Al2Zn3Te6 [R3, no. 146]
functional: DFT-r2SCAN
remark: without LO-TO splitting
top optical phonon: 315 cm⁻¹

Nb2Ba5O10 [Cmc2_1, no. 36]
functional: r2SCANh
remark: without LO-TO splitting
top optical phonon: 806 cm⁻¹